{"formula": "Cs₂TcFCl₅", "sg": "I4mm, #107", "xc": "DFT-r2SCAN", "lattice parameter a [Å]": 7.269, "unit cell dimension c [Å]": 10.06, "ρ [g/cm3]": 3.499, "mean nearest-neighbour (NN) spacing [Å]": 2.533, "mean Cs–neighbor distance (12 nearest neighbors) [Å]": 3.622}
{"formula": "Zr₃MoRh₂", "sg": "P-3m1, #164", "case": "Au-for-Rh substitution (site 1 of 3), 1 of 12 replaced", "xc": "DFT-r2SCAN", "lattice parameter a [Å]": 4.668, "unit cell dimension c [Å]": 11.40, "average of the 8 shortest interatomic distances from the doping site [Å]": 2.902, "relative change in volume per atom [%]": 0.721}